Computed values

1. tetragonal Al2O6Sr3 (I4/mmm): QSGW with the vertex quasiparticle band gap from QSGW including vertex corrections 5.50 eV, lowest direct QP bandgap (QSGW incl. vertex correction) 5.77 eV [experiment: Al2O6Sr3 (Pa-3): band gap = 6.3 eV]
2. Cu2CdO4 (I41/a): QSGW with the vertex quasiparticle band gap from QSGW including vertex corrections 1.52 eV, lowest direct QP bandgap (QSGW incl. vertex correction) 1.52 eV
3. rhombohedral CSSc2 (R-3m): QSGW with the vertex quasiparticle band gap from QSGW including vertex corrections 0.39 eV, lowest direct QP bandgap (QSGW incl. vertex correction) 1.17 eV
4. orthorhombic K2MgS2 (Ibam): QSGW with the vertex quasiparticle band gap from QSGW including vertex corrections 5.32 eV, lowest direct QP bandgap (QSGW incl. vertex correction) 5.59 eV